DFT results

LaMo$_2$O$_6$ [P2$_1$] by r2SCAN+U => T$_{CW}$ 92 K